Simulation summary

Formula & Case & Method & Remark & log10 of the net turnover frequency in s⁻¹ at 150 °C, neglecting competing reactions & log10 of the net turnover frequency in s⁻¹ at 250 °C, neglecting competing reactions & log10 of the net turnover frequency in s⁻¹ at 350 °C, neglecting competing reactions & log10 of the net turnover frequency in s⁻¹ at 450 °C, neglecting competing reactions \\
\hline
Cl-terminated α-cristobalite SiO2(101) (4.9 Cl/nm²) & reaction Cl* + BuSH → SBu* + HCl (BuSH = butanethiol), supercell area 1.63 nm², p_gas = 10 Pa & transition-state theory on rev-vdW-DF2//r2SCAN+rVV10 & this method missed its lab check on sticking probabilities & -14.0 & -11.5 & -9.9 & -8.6 \\